According to DFT (r2SCAN), Sr2Ni2GeSi (P4mm) has a ΔEf of -0.51 eV/atom. According to hybrid DFT (HSE06), LiLa2AgO2S2 (No. 115) has a ΔEf of -2.41 eV/atom. According to MACE-MPA-0 (machine-learned potential), UAsS (No. 139) has a ΔEf of -1.10 eV/atom. At the DFT (LDA) level, TiPdCuIn (No. 216) shows a ΔEf of -0.42 eV/atom. According to RPA@r²SCAN, NiLiAs (No. 216) (remark: doubtful: it includes the strain energy of another functional's geometry) has a ΔEf of -0.37 eV/atom. At the MACE-MPA-0 (machine-learned potential) level, Sr2PtAl (No. 160) shows a ΔEf of -0.66 eV/atom. According to hybrid DFT (HSE06), K2NiCoH6 (No. 164) (remark: doubtful: the run may have ended in a false, metastable or unconverged electronic or spin state) has a ΔEf of -0.24 eV/atom. According to hybrid DFT (HSE06), Y3HfN4 (No. 65) (remark: doubtful: it includes the strain energy of another functional's geometry) has a ΔEf of -1.92 eV/atom. According to hybrid DFT (HSE06), MgVPO6 (Cm) has a ΔEf of -2.45 eV/atom. At the hybrid DFT (HSE06) level, Na2LiMnH6 (No. 164) shows a ΔEf of -0.16 eV/atom. At the DFT (r2SCAN) level, Cs2In3I2Br3 (C2/m) shows a ΔEf of -1.23 eV/atom. According to r²SCAN+D3(BJ), In2GeTe (No. 122) has a ΔEf of -0.23 eV/atom.